Simulation summary

Calculations on EtOH adsorbed on bare NiAl(110) (undissociated, 1.08 molecules/nm²) with rev-vdW-DF2 yield a shortest bond from adsorbate O to surface Al of 2.01 Å.

Calculations on Al/Sc-terminated Al3Sc(111) with adsorbed CH3O with rev-vdW-DF2 yield a shortest bond from adsorbate O to surface Al of 2.00 Å, a shortest bond from adsorbate O to surface Sc of 2.20 Å, a C-H bond length within the adsorbate of 1.10 Å and a C-O bond length within the adsorbate of 1.45 Å.